When Sn4SbTe2Se (P2/m) is calculated with r2SCAN+rVV10, the ρ × λ (worst axis) is 22.3 ×10⁻¹⁶ Ω m².

We ran DFT (r2SCAN) on SrAl12 (I4/mmm) and found that its ρ × λ (worst axis) is 10.2 ×10⁻¹⁶ Ω m².

When AgZnSb (Aem2) is calculated with DFT (r2SCAN), the ρ × λ (worst axis) is 151 ×10⁻¹⁶ Ω m².

When PdPt3Se8 (R-3m) is calculated with r2SCAN+rVV10, the ρ × λ (worst axis) is 456 ×10⁻¹⁶ Ω m².

We ran r2SCAN+rVV10 on GeTeSe (C2/m) and found that its ρ × λ (worst axis) is 67.9 ×10⁻¹⁶ Ω m².

We ran DFT (r2SCAN) on Sn5Sb (P6/mmm) and found that its ρ × λ (worst axis) is 9.58 ×10⁻¹⁶ Ω m².

We ran DFT (r2SCAN) on ZrNiIn (Pmma) and found that its ρ × λ (worst axis) is 151 ×10⁻¹⁶ Ω m².

When IrPt3 (R-3m) is calculated with DFT (r2SCAN), the ρ × λ (worst axis) is 5.21 ×10⁻¹⁶ Ω m².

When Mg3RhAu2 (P4/mmm) is calculated with DFT (r2SCAN), the ρ × λ (worst axis) is 12.7 ×10⁻¹⁶ Ω m².

When La5PdGa4 (P4/mmm) is calculated with DFT (r2SCAN), the ρ × λ (worst axis) is 112 ×10⁻¹⁶ Ω m².

We ran DFT (r2SCAN) on Fe3Ni3Si2 (Pmmm) and found that its ρ × λ (worst axis) is 33.1 ×10⁻¹⁶ Ω m².

We ran DFT (r2SCAN) on Ca2AuZn7 (P-4m2) and found that its ρ × λ (worst axis) is 17.1 ×10⁻¹⁶ Ω m².

We ran DFT (r2SCAN) on CaPtGa (P63/mmc) and found that its ρ × λ (worst axis) is 14.4 ×10⁻¹⁶ Ω m².

We ran DFT (r2SCAN) on LaNi2Rh (R-3m) and found that its ρ × λ (worst axis) is 22.9 ×10⁻¹⁶ Ω m² and its transport spin polarisation is 8 %.

We ran DFT (r2SCAN) on Pd15AuIn4 (P4/mmm) and found that its ρ × λ (worst axis) is 18.5 ×10⁻¹⁶ Ω m².

We ran DFT (r2SCAN) on Zr2P (Pnma) and found that its ρ × λ (worst axis) is 24.1 ×10⁻¹⁶ Ω m².

When Hf6ZnGa (P4/mmm) is calculated with DFT (r2SCAN), the ρ × λ (worst axis) is 14.4 ×10⁻¹⁶ Ω m².

We ran DFT (r2SCAN) on Au8Ge3Bi3 (C2/m) and found that its ρ × λ (worst axis) is 23.2 ×10⁻¹⁶ Ω m².

We ran DFT (r2SCAN) on MnCu3 (Pmmn) and found that its ρ × λ (worst axis) is 11.0 ×10⁻¹⁶ Ω m² and its transport spin polarisation is 51 %.

We ran DFT (r2SCAN) on Mg6AuIn (P4/mmm) and found that its ρ × λ (worst axis) is 11.2 ×10⁻¹⁶ Ω m².

We ran DFT (r2SCAN) on ScCu2Au (I4/mmm) and found that its ρ × λ (worst axis) is 20.3 ×10⁻¹⁶ Ω m².

When Ni5Pt7 (Pmmm) is calculated with DFT (r2SCAN), the ρ × λ (worst axis) is 12.2 ×10⁻¹⁶ Ω m² and the transport spin polarisation is 26 %.

When La2Sc2As2O (I4/mmm) is calculated with DFT (r2SCAN), the ρ × λ (worst axis) is 34.3 ×10⁻¹⁶ Ω m².

When MoSb (P4/nmm) is calculated with r2SCAN+rVV10, the ρ × λ (worst axis) is 110 ×10⁻¹⁶ Ω m².

When MnPd6Au2 (P-1) is calculated with DFT (r2SCAN), the ρ × λ (worst axis) is 15.7 ×10⁻¹⁶ Ω m².

We ran DFT (r2SCAN) on Ti3ZnO (Cmcm) and found that its ρ × λ (worst axis) is 34.8 ×10⁻¹⁶ Ω m².

When CePa8 (I4/mmm) is calculated with DFT (r2SCAN), the ρ × λ (worst axis) is 5.62 ×10⁻¹⁶ Ω m².

We ran DFT (r2SCAN) on MgTi5Zn6 (Immm) and found that its ρ × λ (worst axis) is 61.1 ×10⁻¹⁶ Ω m².

When NbSe2 (R-3m) is calculated with r2SCAN+rVV10, the ρ × λ (worst axis) is 51.5 ×10⁻¹⁶ Ω m².

When Ti5Ga2C3 (R-3m) is calculated with DFT (r2SCAN), the ρ × λ (worst axis) is 102 ×10⁻¹⁶ Ω m².

We ran DFT (r2SCAN) on Ca3AuSn2 (P4/mmm) and found that its ρ × λ (worst axis) is 36.1 ×10⁻¹⁶ Ω m².

When CaY5In6 (Immm) is calculated with DFT (r2SCAN), the ρ × λ (worst axis) is 24.8 ×10⁻¹⁶ Ω m².